{"formula": "Ca2N2F", "sg": "C2/c", "xc": "DFT (PBEsol)", "N(E) within ~0.2 eV of EF [states/eV per atom]": 0.276}
{"formula": "Cd2GeSiAsP3", "sg": "P1", "xc": "DFT (PBEsol)", "bulk modulus B0 [GPa]": 74}
{"formula": "Ga5BP6", "sg": "Pmm2", "xc": "GFN1-xTB (tight binding)", "Debye temperature (elastic) [K]": 400.7}
{"formula": "Y4Au3Cd", "sg": "P4/mmm", "case": "in the Y4Au3Zn lattice", "xc": "vdW-DF2", "calculated band-gap energy [eV]": 0.00}